Computed values

DFT-HSE06 predicts that lanthanum- and yttrium-doped Pca2_1 Hf₀.₅Zr₀.₅O₂ with the two dopants on 6.25% and 6.25% of the cation sites respectively and 3.12% of the O sites vacant for charge compensation (σ = 0, single SQS configuration, Hf₁₄Zr₁₄La₂Y₂O₆₂) (remark: not checked against measurements) has a mean optical permittivity of 4.42.